Crystal	Symmetry	Case	Method	Remark	Result
BaScCuSe$_{3}$	P2$_{1}$/m, monoclinic	-	r²SCAN	-	volume per atom 25 Å3/atom
TaTe$_{2}$H	R3m, rhombohedral	neutral hydrogen vacancy defect, 28-atom simulation cell	HSE06+D3(BJ)	-	calculated largest energy gap near the Fermi level 0.443 eV; calculated electronic gap between occupied and empty levels 0.311 eV; net spin magnetic moment per cell 0.999 Bohr magnetons; maximum spin magnetic moment on a single atom 0.203 Bohr magnetons
Mo$_{2}$SSe$_{2}$Te	-	neutral molybdenum vacancy defect (next to 2 S, 2 Se and 2 Te) in a sheet, supercell size: 36 atoms, reference: pure elements	GGA-PBEsol	-	E$_{form}$ 5.4 eV
Sr$_{2}$RhAuN	P4/mmm, tetragonal	carbon atom occupying a nitrogen lattice site, 1/6 substitution	GGA-PBEsol	-	near-Fermi-level density of states (DOS, window half-width ≈ 0.4 eV) 0.377 states/eV per atom
Y$_{5}$ZrSb$_{6}$	C2/m, monoclinic	neutral yttrium vacancy defect (site 2 of 3), 36-atom simulation cell	LDA	-	near-Fermi-level density of states (DOS, window half-width ≈ 0.4 eV) 0.264 states/eV per atom
Ga$_{6}$AlAs$_{4}$Sb$_{3}$	Cm, monoclinic	neutral arsenic vacancy defect (site 1 of 4), supercell size: 42 atoms, reference: pure elements	GGA-PBEsol	-	E$_{form}$ 2.4 eV
Ca$_{2}$CdO$_{3}$	Immm, orthorhombic	(001) face, film thickness 10.0 Å	HSE	-	surface formation energy 1.5 J/m²
Sb$_{2}$AsS$_{2}$	C2/m, monoclinic	gold atom occupying an antimony lattice site (3-fold site), 1/12 substitution	r2SCAN+rVV10	-	substitution energy E$_{sub}$ 1.7 eV
UPt$_{3}$	P6$_{3}$/mmc, hexagonal	(0001) face, film thickness 9.9 Å	r²SCAN	doubtful: the cell isn't fully relaxed	surface formation energy 1.4 J/m²
defect chalcopyrite HgGa2S4	I-4	neutral H interstitial, 35-atom cell, from the pure elements	PBEsol+D3(BJ)	doubtful: it includes the strain energy of another functional's geometry	E$_{form}$ 1.3 eV
Ca$_{2}$SCl$_{2}$	R-3m, rhombohedral	-	vdW-DF-C09	-	bulk modulus 29 GPa
Ge$_{2}$Sb$_{4}$S$_{3}$Te$_{5}$	Cm, monoclinic	selenium atom occupying a sulfur lattice site (site 1 of 3), 1/9 substitution	LDA	doubtful: it includes the strain energy of another functional's geometry	substitution energy E$_{sub}$ 0.2 eV
YAlCO	P6$_{3}$mc, hexagonal	neutral carbon vacancy defect, supercell size: 32 atoms, reference: pure elements	MACE-MPA-0 (machine-learned potential)	-	E$_{form}$ 1.7 eV
Cr12FeRu2	I4/m	-	PBEsol+DMFT	-	largest long-lived d-shell local moment in the paramagnetic state 1.011 Bohr magnetons; largest instantaneous d-shell magnetic moment 2.034 Bohr magnetons; effective mass enhancement 1.449
MgTeO$_{4}$	F-43m, cubic	-	r²SCAN	-	volume per atom 26 Å3/atom
TaCuGa2	P4/mmm	Hf substituting for Ta, 1 in 8	r²SCAN	-	near-Fermi-level density of states (DOS, window half-width ≈ 0.4 eV) 0.213 states/eV per atom
Ge$_{3}$As$_{2}$P	C2/m, monoclinic	-	r2SCAN+D3(BJ)	-	E$_{f}$ 0.0 eV/atom
CoPt	I4$_{1}$/amd, tetragonal	(101) face, film thickness 10.0 Å	LDA	-	magnetic moment per atom 1.1 μB/atom
MnSb$_{4}$Se$_{7}$	C2/m, monoclinic	neutral antimony vacancy defect (7-fold site), 36-atom simulation cell	r²SCAN	not the ground state	mean outward relaxation of the nearest neighbours around the defect 0.122 Å; largest host-atom relaxation distance 0.602 Å
ZrTiV$_{2}$N$_{4}$	R3m, rhombohedral	oxygen atom occupying a nitrogen lattice site (site 4 of 8), 12.5% O substitution	GGA-PBEsol	-	near-Fermi-level density of states (DOS, window half-width ≈ 0.4 eV) 0.607 states/eV per atom
Cd$_{3}$S$_{2}$Te	Fdd2, orthorhombic	(010) face, film thickness 6.4 Å	HSE	-	IP 6.3 eV
corundum-type dititanium trioxide	-	iron atom occupying a titanium lattice site, 1/16 substitution	r2SCAN+rVV10	-	substitution energy E$_{sub}$ 3.2 eV
FeSi	Pm-3m	(110) surface, 13.5 Å film	rMS-RPBEl	-	near-Fermi-level density of states (DOS, window half-width ≈ 0.2 eV) 0.289 states/eV per atom
Nb$_{4}$Se$_{3}$S$_{3}$	Pm, monoclinic	-	WC	-	near-Fermi-level density of states (DOS, window half-width ≈ 0.4 eV) 0.491 states/eV per atom